Computed values

LAK on r2SCAN geometries gives F-43m InAs with [Sn_In] = 1.1×10²¹ cm⁻³ (6.25% of In sites) (periodic array of neutral dopants, at the undoped r2SCAN+rVV10 lattice, no spin-orbit coupling) (remark: not checked against measurements; the mass is rough, as the band is strongly mixed) a band velocity at the Fermi surface normalized to the undoped band's (corrected for the dopant array's band folding) of 0.97.
LAK on r2SCAN geometries gives 3C-SiC (F-43m) with N on 6.25% of the C sites (3.0×10²¹ cm⁻³) (periodic array of neutral dopants, at the undoped r2SCAN lattice, no spin-orbit coupling) (remark: not checked against measurements) a band velocity at the Fermi surface normalized to the undoped band's (corrected for the dopant array's band folding) of 1.01, a spectral weight of the unfolded band at the Fermi surface of 95 %, a relative N weight in the band's Fermi-surface states of 3.2 % and a percentage contribution of the replaced atom to the undoped band at the Fermi level of 1.4 %.
DFT-r2SCAN gives Si (Fd-3m) with C on 3.12% of the Si sites (1.5×10²¹ cm⁻³) (periodic array of neutral dopants, at the undoped r2SCAN lattice, no spin-orbit coupling) (remark: not checked against measurements) a relative conduction band velocity at E$_{F}$ assuming one electron per dopant (doped over undoped, with the dopant-array band-folding correction) of 0.95, an unfolded conduction band (CB) weight at the Fermi level for an electron density equal to the dopant density of 92 %, a C character of the CB (at E$_{F}$ for 1 e⁻ per dopant) of 3.2 % and a contribution of the replaced host atom to the conduction band before doping, at the Fermi level for one electron per dopant of 3.1 %.
TASK on r2SCAN geometries predicts that SnO$_{2}$ (tetragonal, P42/mnm) with 4.17% Ce occupancy of the Sn site (1.1×10²¹ cm⁻³) (periodic array of neutral dopants, at the undoped r2SCAN lattice, no spin-orbit coupling) (remark: not checked against measurements) has a relative conduction band velocity at E$_{F}$ assuming one electron per dopant (doped over undoped, with the dopant-array band-folding correction) of 0.89, an unfolded conduction band (CB) weight at the Fermi level for an electron density equal to the dopant density of 78 %, a Ce character of the CB (at E$_{F}$ for 1 e⁻ per dopant) of 7.4 % and a contribution of the replaced host atom to the conduction band before doping, at the Fermi level for one electron per dopant of 2.3 %.
HSE06 on r2SCAN geometries gives Ta-doped InGaZnO$_{4}$ (R3m, 25% of Ga sites substituted, 3.1×10²¹ cm⁻³) (crystal with Ga and Zn in separate layers, periodic array of neutral dopants, at the undoped r2SCAN lattice, no spin-orbit coupling) (remark: not checked against measurements; the mass is rough, as the band is strongly mixed; dopant states pin the Fermi level, so the carrier count is an estimate) a band velocity relative to the undoped band's (corrected for the array's band folding, conduction band, at the level that 2 electrons per dopant would reach) of 0.84.
DFT-r2SCAN predicts that Te-substituted 3C-SiC (F-43m, 1.56% of the C sublattice, dopant concentration 7.6×10²⁰ cm⁻³) (periodic array of neutral dopants, at the undoped r2SCAN lattice, no spin-orbit coupling) (remark: not checked against measurements) has a band velocity at the Fermi surface normalized to the undoped band's (corrected for the dopant array's band folding) of 1, a spectral weight of the unfolded band at the Fermi surface of 74 %, a relative Te weight in the band's Fermi-surface states of 3.8 % and a percentage contribution of the replaced atom to the undoped band at the Fermi level of 0.4 %.
LAK on r2SCAN geometries gives InP (F-43m) with Si on 3.12% of the P sites (6.1×10²⁰ cm⁻³) (periodic array of neutral dopants, at the undoped r2SCAN+rVV10 lattice, no spin-orbit coupling) (remark: not checked against measurements) a band velocity at the Fermi surface normalized to the undoped band's (corrected for the dopant array's band folding) of 0.99, a spectral weight of the unfolded band at the Fermi surface of 74 %, a relative Si weight in the band's Fermi-surface states of 8.6 % and a percentage contribution of the replaced atom to the undoped band at the Fermi level of 2.3 %.
HSE06 on r2SCAN geometries predicts that SiC (polytype 3C, space group F-43m, dopant Bi, Si-site dopant occupancy 3.7%, concentration 1.8×10²¹ cm⁻³) (periodic array of neutral dopants, at the undoped r2SCAN lattice, no spin-orbit coupling) (remark: not checked against measurements) has a band velocity at the Fermi surface normalized to the undoped band's (corrected for the dopant array's band folding) of 0.99, a spectral weight of the unfolded band at the Fermi surface of 96 %, a relative Bi weight in the band's Fermi-surface states of 6.2 % and a percentage contribution of the replaced atom to the undoped band at the Fermi level of 2.5 %.
LAK on r2SCAN geometries gives Si3Ge (P-4m2) with Sn on 1.56% of the Ge sites (1.9×10²⁰ cm⁻³) (ordered alloy, periodic array of neutral dopants, at the undoped r2SCAN lattice, no spin-orbit coupling) (remark: not checked against measurements) a relative conduction band velocity at E$_{F}$ assuming one electron per dopant (doped over undoped, with the dopant-array band-folding correction) of 1, an unfolded conduction band (CB) weight at the Fermi level for an electron density equal to the dopant density of 100 %, a Sn character of the CB (at E$_{F}$ for 1 e⁻ per dopant) of 0.7 % and a contribution of the replaced host atom to the conduction band before doping, at the Fermi level for one electron per dopant of 0.6 %.
DFT-r2SCAN gives SnO$_{2}$ (P42/mnm) at a substitutional Hf doping level of 5.7×10²⁰/cm³ (2.08% of Sn positions) (periodic array of neutral dopants, at the undoped r2SCAN lattice, no spin-orbit coupling) (remark: not checked against measurements) a relative conduction band velocity at E$_{F}$ assuming one electron per dopant (doped over undoped, with the dopant-array band-folding correction) of 0.99, an unfolded conduction band (CB) weight at the Fermi level for an electron density equal to the dopant density of 98 %, a Hf character of the CB (at E$_{F}$ for 1 e⁻ per dopant) of 0.3 % and a contribution of the replaced host atom to the conduction band before doping, at the Fermi level for one electron per dopant of 1.1 %.
TASK on r2SCAN geometries predicts that 4H-SiC (P63mc) with a substitutional Al concentration of 1.3×10²¹/cm³ (2.78% of Si lattice sites) (periodic array of neutral dopants, site beside 4 C (hexagonal), at the undoped r2SCAN lattice, site symmetry 3m, no spin-orbit coupling) (remark: not checked against measurements; another form is close in energy, and other methods may prefer it) has a band velocity at the Fermi surface normalized to the undoped band's (corrected for the dopant array's band folding) of 0.92, a spectral weight of the unfolded band at the Fermi surface of 80 %, a relative Al weight in the band's Fermi-surface states of 3.1 % and a percentage contribution of the replaced atom to the undoped band at the Fermi level of 0.7 %.
LAK on r2SCAN geometries predicts that ZnO (P63mc) with Mo on 2.08% of the Zn sites (8.8×10²⁰ cm⁻³) (periodic array of neutral dopants, at the undoped r2SCAN lattice, no spin-orbit coupling) (remark: not checked against measurements) has a band velocity at the Fermi surface normalized to the undoped band's (corrected for the dopant array's band folding) of 0.96, a spectral weight of the unfolded band at the Fermi surface of 95 %, a relative Mo weight in the band's Fermi-surface states of 1.9 % and a percentage contribution of the replaced atom to the undoped band at the Fermi level of 0.9 %.
HSE06 on r2SCAN geometries gives Si$_{3}$Ge:Sb (P-4m2, [Sb] = 3.8×10²⁰ cm⁻³, 3.12% of Ge sites) (ordered alloy, periodic array of neutral dopants, at the undoped r2SCAN lattice, no spin-orbit coupling) (remark: not checked against measurements) a band velocity at the Fermi surface normalized to the undoped band's (corrected for the dopant array's band folding) of 1.02, a spectral weight of the unfolded band at the Fermi surface of 97 %, a relative Sb weight in the band's Fermi-surface states of 4.3 % and a percentage contribution of the replaced atom to the undoped band at the Fermi level of 1.3 %.
TASK on r2SCAN geometries gives InGaZnO4 (R3m) with Sn on 6.25% of the Ga sites (7.7×10²⁰ cm⁻³) (crystal with Ga and Zn in separate layers, periodic array of neutral dopants, at the undoped r2SCAN lattice, no spin-orbit coupling) (remark: not checked against measurements) a band velocity at the Fermi surface normalized to the undoped band's (corrected for the dopant array's band folding) of 1, a spectral weight of the unfolded band at the Fermi surface of 87 %, a relative Sn weight in the band's Fermi-surface states of 7.4 % and a percentage contribution of the replaced atom to the undoped band at the Fermi level of 1.1 %.
TASK on r2SCAN geometries predicts that 3C-SiC (F-43m) with Sb on 3.7% of the C sites (1.8×10²¹ cm⁻³) (periodic array of neutral dopants, at the undoped r2SCAN lattice, no spin-orbit coupling) (remark: not checked against measurements) has a band velocity at the Fermi surface normalized to the undoped band's (corrected for the dopant array's band folding) of 1, a spectral weight of the unfolded band at the Fermi surface of 80 %, a relative Sb weight in the band's Fermi-surface states of 5.5 % and a percentage contribution of the replaced atom to the undoped band at the Fermi level of 1.1 %.
LAK on r2SCAN geometries gives P63mc GaN containing 1.2×10²¹ cm⁻³ of S_N substitutional defects (2.78% of N sites) (periodic array of neutral dopants, at the undoped r2SCAN lattice, no spin-orbit coupling) (remark: not checked against measurements) a band velocity at the Fermi surface normalized to the undoped band's (corrected for the dopant array's band folding) of 0.99, a spectral weight of the unfolded band at the Fermi surface of 96 %, a relative S weight in the band's Fermi-surface states of 0.8 % and a percentage contribution of the replaced atom to the undoped band at the Fermi level of 1.7 %.